First-principles data

Formula; Space group; System; Theory; Result
GaAu3Mg4(110) slab; P4/mmm; 9.3 Å thick; HSE06; work function φ 3.94 eV
In3Te(001) slab; Pnma; 12.9 Å thick; HSE06; calculated band-gap energy 0.00 eV